Calculated properties

crystal  symmetry  system  functional  remark  result
tetragonal mercury zinc sulfide Hg3Zn4S7  I-4m2  neutral vacant mercury site (site 1 of 2), supercell of 28 atoms  DFT-LDA  doubtful  net spin moment of the cell 0.475 μB; largest spin moment on one atom 0.083 μB
tetragonal Ge3 Si2 Sn1  P-4m2  antimony replacing germanium (site 2 of 4), site fraction 1/12  DFT-LDA  -  substitution energy 0.88 eV
triclinic Mo4 S2 Se3 Te3  P1  antimony replacing tellurium (site 2 of 3), site fraction 1/6  rVV10  doubtful: it relaxed to a cell whose proportions differ from the given one's by over 8%  substitution energy 1.00 eV
In4Al2NP5  Pm  Si substituting for Al (site 2 of 2), 1 in 4  OFR2  doubtful: it includes the strain energy of another functional's geometry  substitution energy 1.46 eV
cubic indium gallium platinum oxide In6Ga2PtO8  Fm-3m  -  WC  -  calculated band gap 0.61 eV
PbSn4S5  I4  -  r2SCAN meta-GGA  -  calculated smallest direct gap 0.477 eV
NiTaO4  I41md  -  r2SCAN+rVV10  -  volume 10.5 Å³/atom
tetragonal intermetallic Ca2Pt3InGa4  P-4m2  neutral platinum antisite on the gallium site (site 1 of 3), 30-atom host supercell, chemical potentials taken from the elemental phases  MACE-MPA-0 (machine-learned potential)  -  formation energy 0.58 eV
rhombohedral ordered CdS0.4Se0.6  R3m  (11-20) slab, 4.2 Å thick film  DFT (PBEsol)  -  electron affinity 3.84 eV
tetragonal intermetallic PtAg3Zn4  P4/mmm  (110) slab, 8.2 Å thick film  DFT (PBEsol)  -  work function 4.60 eV
CaMgF4  C2/c  (110) surface, 9.6 Å film  GAM  -  ionization energy 7.24 eV
tetragonal intermetallic Y8InSn5  I-4  neutral native yttrium interstitial, 28-atom host supercell, chemical potentials taken from the elemental phases  optB86b-vdW  doubtful: it includes the strain energy of another functional's geometry  formation energy 2.15 eV
PtSn4  P4/nbm  (101) surface, 8.5 Å film  r2SCAN meta-GGA  -  surface energy 0.47 J/m2
monoclinic scandium zirconium nitride Sc5ZrN6  C2/m  (010) slab, 14.3 Å thick film  MACE-MPA-0 (machine-learned potential)  -  surface energy 2.53 J/m2
SrV4O10  P-1  Pd substituting for V (site 2 of 4), 1 in 8  r2SCAN meta-GGA  -  substitution energy 7.88 eV
monoclinic bismuth telluride Bi3Te4  C2/m  -  r2SCAN+D3(BJ)  -  volume 34.4 Å³/atom
Ni8Ge  I4/mmm  neutral Ni vacancy (next to 1 Ge and 11 Ni), 27-atom cell  r2SCAN meta-GGA  -  density of states within about 0.4 eV of the Fermi level 1.056 states/eV per atom; net spin moment of the cell 11.74 μB; largest spin moment on one atom 0.650 μB
orthorhombic Al3 As2 Sb1  Pmn21  (010) slab, 12.4 Å thick film  r2SCAN meta-GGA  -  ionization energy 5.27 eV
SnGe2  C2/m  -  rMS-RPBEl  doubtful: it includes the strain energy of another functional's geometry  formation energy 0.06 eV/atom
Ge3Si  I-42d  (110) surface, 11.9 Å film, hydrogen-capped  HSE06 hybrid DFT  -  ionization energy 4.70 eV
Sc4Rh3Cu  P4/mmm  -  DFT (PBEsol)  -  bulk modulus 134 GPa
1T-ZrTe2  P-3m1  hafnium replacing zirconium, site fraction 1/9  rev-vdW-DF2  -  substitution energy 0.24 eV
monoclinic As1 Bi3 Sb2 Y6  C2  -  DFT-LDA  -  density of states within about 0.4 eV of the Fermi level 0.180 states/eV per atom
cubic barium tin titanium oxide Ba2SnTiO6  Fm-3m  -  r2SCAN+rVV10  -  calculated widest gap near the Fermi level 3.332 eV; calculated gap between filled and empty levels 3.332 eV
tetragonal lithium neptunium oxide Li4NpO5  I4/m  neutral native lithium interstitial, supercell of 30 atoms  HSE06 hybrid DFT  -  calculated gap between filled and empty levels 1.338 eV; net spin moment of the cell 4 μB; largest spin moment on one atom 2.122 μB
trigonal intermetallic Ni2In3  P-3m1  -  DFT (PBEsol)  -  density of states within about 0.4 eV of the Fermi level 0.348 states/eV per atom
tetragonal Ba1 Co2 Ga4 Mg2 Sr1  P4/mmm  -  DFT (PBEsol)  -  density of states within about 0.4 eV of the Fermi level 0.553 states/eV per atom
rhombohedral lanthanum gold oxide LaAuO  R-3m  (11-20) slab, 10.1 Å thick film  HSE06 hybrid DFT  -  ionization energy 3.81 eV
tetragonal intermetallic ZrPt6Ag  P4/mmm  neutral vacant platinum site (next to 2 Ag, 8 Pt and 2 Zr), supercell of 32 atoms  r2SCAN meta-GGA  -  density of states within about 0.4 eV of the Fermi level 0.724 states/eV per atom
tetragonal Al2 As1 B1 P2  I-4m2  (100) slab, 7.3 Å thick film  HSE06 hybrid DFT  -  calculated band gap 0.83 eV
intermetallic Fe4Zn3  -  slab cut parallel to the (001) plane, film thickness ~10 Å, {100}-oriented with respect to the parent cubic axes, In in place of the outermost Zn  HSE06 hybrid DFT  -  net magnetic moment 1.63 μB/atom
InSb-IV  Cmcm  zirconium replacing indium (site 2 of 2), site fraction 1/12  BEEF-vdW  doubtful: it includes the strain energy of another functional's geometry  substitution energy -0.54 eV